TiTc$_{2}$Ga [Fm-3m]
functional: LDA
theoretical density: 9.43 g/cc
DOS at E$_{F}$: 1.05 per eV per atom

Ge$_{2}$N$_{3}$H [Cmc2$_{1}$]
functional: r2SCAN
theoretical density: 4.51 g/cc
decomposition energy (negative if stable): -8 meV/atom
atomization energy per atom: 4.29 eV per atom

LiScSe$_{2}$ [P3m1]
functional: r2SCAN
theoretical density: 3.88 g/cc
decomposition energy (negative if stable): 30 meV/atom
atomization energy per atom: 4.47 eV per atom

K$_{3}$Ir$_{4}$Sb$_{4}$ [I-43m]
functional: r2SCAN
theoretical density: 8.56 g/cc
decomposition energy (negative if stable): 67 meV/atom
atomization energy per atom: 4.06 eV per atom
DOS at E$_{F}$: 0.35 per eV per atom

NaTl$_{2}$ScCl$_{6}$ [Fm-3m]
functional: r2SCAN
theoretical density: 4.21 g/cc
atomization energy per atom: 3.60 eV per atom

Ti$_{3}$CdB$_{4}$ [P-6m2]
functional: r2SCAN
theoretical density: 5.54 g/cc
decomposition energy (negative if stable): 32 meV/atom
atomization energy per atom: 5.82 eV per atom
DOS at E$_{F}$: 0.26 per eV per atom

Sn$_{3}$Sb$_{2}$ [R-3m]
functional: rev-vdW-DF2
theoretical density: 6.67 g/cc
DOS at E$_{F}$: 0.444 per eV per atom

CuAlSn$_{2}$P$_{4}$ [I-42m]
functional: r2SCAN+rVV10
theoretical density: 4.30 g/cc
atomization energy per atom: 3.90 eV per atom

LaAgSn [P63mc]
functional: r2SCAN
theoretical density: 7.55 g/cc
decomposition energy (negative if stable): -61 meV/atom
atomization energy per atom: 4.08 eV per atom
DOS at E$_{F}$: 0.08 per eV per atom

CsLiMoO4 [F-43m]
functional: r2SCAN
theoretical density: 3.19 g/cc
decomposition energy (negative if stable): 75 meV/atom
atomization energy per atom: 5.00 eV per atom

KMo2TcTe3 [Pm]
functional: r2SCAN+rVV10
theoretical density: 6.50 g/cc
atomization energy per atom: 4.38 eV per atom
DOS at E$_{F}$: 0.395 per eV per atom

BeP$_{2}$O$_{6}$ [P1]
functional: r2SCAN+rVV10
theoretical density: 2.33 g/cc
atomization energy per atom: 5.62 eV per atom

SrBaNa3N [P3m1]
functional: r2SCAN
theoretical density: 2.39 g/cc
decomposition energy (negative if stable): 7 meV/atom
atomization energy per atom: 2.29 eV per atom
DOS at E$_{F}$: 0.43 per eV per atom

SrTc2P2 [I4/mmm]
functional: r2SCAN
theoretical density: 6.13 g/cc
decomposition energy (negative if stable): -48 meV/atom
atomization energy per atom: 5.06 eV per atom
DOS at E$_{F}$: 0.66 per eV per atom

BaAl(BO$_{3}$)F$_{2}$ [P-62c]
functional: r2SCAN
theoretical density: 4.47 g/cc
decomposition energy (negative if stable): -22 meV/atom
atomization energy per atom: 6.21 eV per atom

Rb$_{2}$SrSb$_{2}$O$_{7}$ [I4/mmm]
functional: r2SCAN
theoretical density: 5.71 g/cc
decomposition energy (negative if stable): 9 meV/atom
atomization energy per atom: 4.34 eV per atom